We ran ωB97M-V//ωB97X-D3(BJ) on gaseous CF3CF2CHOH (remark: not checked against measurements) and found that its adiabatic ionization potential is 8.12 eV.
We ran B2GP-PLYP-D3(BJ)//ωB97X-D3(BJ) on gaseous GeFBr3 (name: tribromofluorogermane) (remark: not checked against measurements) and found that its adiabatic ionization potential is 10.62 eV, its vertical electron affinity is 0.96 eV, its adiabatic electron affinity Eea is 2.14 eV and its anion VDE is 3.37 eV.
When gaseous SiH(SiH3)2 (name: hydridobis(silyl)silicon) is calculated with B2GP-PLYP-D3(BJ)//ωB97X-D3(BJ), the adiabatic ionization potential is 7.31 eV.
We ran r²SCAN-D4//ωB97X-D3(BJ) on gaseous 1,3-C4H6 (name: 1,3-butadiene) and found that its adiabatic ionization potential is 8.62 eV.